crystal, symmetry, system, method, remark, result
β-Co (111), -, film thickness 4.0 Å, MVS, -, mean density of states in a window of roughly ±0.2 eV centred on E_F 0.900 states/eV per atom; spin polarisation of the electronic states near the Fermi level -73.87 %; highest spin magnetic moment among all atomic sites 1.818 μ_B
Pd3S, Cmcm, -, r2SCAN+SOC, -, mean density of states in a window of roughly ±0.2 eV centred on E_F 0.349 states/eV per atom
CaY₂O₂ (100), I4/mmm, film thickness 9.7 Å, GGA-PBEsol, doubtful, mean density of states in a window of roughly ±0.2 eV centred on E_F 0.662 states/eV per atom
PtSi, -, "(101) film, approximately 8 Å thick, with Co on the outermost Pt sites", BEEF-vdW, -, mean density of states in a window of roughly ±0.2 eV centred on E_F 0.583 states/eV per atom
Fe₂ZnAl (100), I4̄m2, film thickness 7.2 Å, GGA-PBEsol, -, mean density of states in a window of roughly ±0.2 eV centred on E_F 0.737 states/eV per atom; spin polarisation of the electronic states near the Fermi level -43.48 %; highest spin magnetic moment among all atomic sites 2.501 μ_B
full-Heusler ScPd₂Sn, -, -, r2SCAN+SOC, -, mean density of states in a window of roughly ±0.2 eV centred on E_F 0.448 states/eV per atom; mean Fermi speed 5.226 10⁵ m/s
RhPt₈Pd₂ (001), C2/m, film thickness 17.8 Å, r²SCAN, -, mean density of states in a window of roughly ±0.2 eV centred on E_F 1.717 states/eV per atom
TaCo4Al5, P4/mmm, "(101) surface, 8.3 Å film", GGA-PBEsol, -, mean density of states in a window of roughly ±0.2 eV centred on E_F 0.688 states/eV per atom
VMn₂Co, Fm3̄m, -, DFT-LDA, doubtful, mean density of states in a window of roughly ±0.2 eV centred on E_F 1.079 states/eV per atom; mean Fermi speed 1.931 10⁵ m/s; spin polarisation of the electronic states near the Fermi level 33.97 %; highest spin magnetic moment among all atomic sites 2.159 μ_B
MnFe₂PdNi₂, -, "(110) film, approximately 7 Å thick, with Pt on the outermost Mn sites", GGA-PBEsol, -, mean density of states in a window of roughly ±0.2 eV centred on E_F 0.990 states/eV per atom; spin polarisation of the electronic states near the Fermi level -53.51 %; highest spin magnetic moment among all atomic sites 3.530 μ_B
Mg₃Pd₄Al₂, P3̄m1, -, GGA-PBEsol, -, mean density of states in a window of roughly ±0.2 eV centred on E_F 0.375 states/eV per atom
TiRh₅Ga₄ (101), P4/mmm, film thickness 11.5 Å, HISS, -, mean density of states in a window of roughly ±0.2 eV centred on E_F 0.298 states/eV per atom
Hf₂Mn₃Fe, -, "(10-10) film, around 12 Å in thickness, indices relative to the ordered structure's axes, outermost Mn exchanged for Co", GGA-PBEsol, -, mean density of states in a window of roughly ±0.2 eV centred on E_F 1.296 states/eV per atom; spin polarisation of the electronic states near the Fermi level -0.94 %; highest spin magnetic moment among all atomic sites 1.552 μ_B
Mg4ZrAg5, P4/mmm, "(101) surface, 12.4 Å film", r2SCAN+SOC, doubtful, mean density of states in a window of roughly ±0.2 eV centred on E_F 0.445 states/eV per atom
ScSi (001), Pnma, film thickness 7.9 Å, HSE, -, mean density of states in a window of roughly ±0.2 eV centred on E_F 0.398 states/eV per atom
BaMg₃, P6₃/mmc, -, GGA-PBEsol, -, mean density of states in a window of roughly ±0.2 eV centred on E_F 1.027 states/eV per atom
Nb₈In, I4/mmm, -, r2SCAN+rVV10, -, mean density of states in a window of roughly ±0.2 eV centred on E_F 0.976 states/eV per atom
LaCoAl (100), Pbcm, film thickness 11.1 Å, GGA-PBEsol, -, mean density of states in a window of roughly ±0.2 eV centred on E_F 0.809 states/eV per atom
NbCuAl (100), I4mm, film thickness 7.2 Å, HSE, -, mean density of states in a window of roughly ±0.2 eV centred on E_F 0.468 states/eV per atom
IrCo₃Ni₂ (112̄0), P3m1, film thickness 3.8 Å, r²SCAN, -, mean density of states in a window of roughly ±0.2 eV centred on E_F 0.857 states/eV per atom; spin polarisation of the electronic states near the Fermi level -59.73 %; highest spin magnetic moment among all atomic sites 2.155 μ_B
Co₄Ga₃Ge (110), P4/mmm, film thickness 6.0 Å, GGA-PBEsol, -, mean density of states in a window of roughly ±0.2 eV centred on E_F 0.676 states/eV per atom; spin polarisation of the electronic states near the Fermi level -8.82 %; highest spin magnetic moment among all atomic sites 0.251 μ_B
Hf₂Si (100), I4/mcm, film thickness 13.0 Å, HSE, -, mean density of states in a window of roughly ±0.2 eV centred on E_F 0.397 states/eV per atom
CrNi2, I4/mmm, "(001) surface, 5.3 Å film", r²SCAN, -, mean density of states in a window of roughly ±0.2 eV centred on E_F 1.290 states/eV per atom
WCo (112̄0), R3̄m, film thickness 6.7 Å, HSE, -, mean density of states in a window of roughly ±0.2 eV centred on E_F 0.547 states/eV per atom; spin polarisation of the electronic states near the Fermi level 4.31 %; highest spin magnetic moment among all atomic sites 2.119 μ_B
NbRh₂Al₃ (110), P4/mmm, film thickness 4.2 Å, HSE, -, mean density of states in a window of roughly ±0.2 eV centred on E_F 0.372 states/eV per atom
PtAu₃ (112̄0), P6̄m2, film thickness 4.2 Å, HISS, doubtful, mean density of states in a window of roughly ±0.2 eV centred on E_F 0.416 states/eV per atom
MnCu2Ga, Fm-3m, -, GGA-PBEsol, -, mean density of states in a window of roughly ±0.2 eV centred on E_F 0.327 states/eV per atom; mean Fermi speed 7.481 10⁵ m/s; spin polarisation of the electronic states near the Fermi level 1.73 %; highest spin magnetic moment among all atomic sites 3.324 μ_B; isotropic shear modulus μ (Hill approximation) 35.59 GPa; E_VRH 98.64 GPa
Ta (311), Im3̄m, film thickness 5.4 Å, GGA-PBEsol, -, mean density of states in a window of roughly ±0.2 eV centred on E_F 1.452 states/eV per atom
WPt₂ (001), Cmcm, film thickness 11.3 Å, r²SCAN, -, mean density of states in a window of roughly ±0.2 eV centred on E_F 0.476 states/eV per atom
BaCa₂Au₂, I4/mmm, -, r2SCAN+SOC, -, mean density of states in a window of roughly ±0.2 eV centred on E_F 0.592 states/eV per atom
VRh₂Ga, P4/mmm, -, r²SCAN, -, mean density of states in a window of roughly ±0.2 eV centred on E_F 0.627 states/eV per atom; mean Fermi speed 4.707 10⁵ m/s
YIr2P2, -, "(100) film, about 8 Å thick (on the ordered crystal's own axes), with Pt for the outermost Ir", N12, -, mean density of states in a window of roughly ±0.2 eV centred on E_F 0.583 states/eV per atom